Computed values

vdW-DF-cx predicts that Ge4SSeTe2 in Fmm2 has a mean atomic volume of 25.2 Å³/atom.